## CoSi₂ (No. 225), isolated 1.23 nm thick (111) slab, 12 atomic layers, Si termination top and bottom, bulk-truncated d12(Si–Co) = 0.77 Å, ordered O adatoms (8.2 nm⁻²) on the top face only, 300 K, I ∥ [12̄1]
r²SCAN results
remark: not checked against measurements
ballistic conductance divided by width (Gb/W): 11.3 G₀/nm
ballistic Landauer conductance per cross-sectional area G/A: 0.713 ×10¹⁵ S/m²
per-area ballistic conductance ratio (G/A)/(G/A)_bulk: 0.878
electrical conductivity normalized to the bulk value for the same constant relaxation time: 0.605
ballistic conductance relative to the clean film along the same crystal direction: 0.838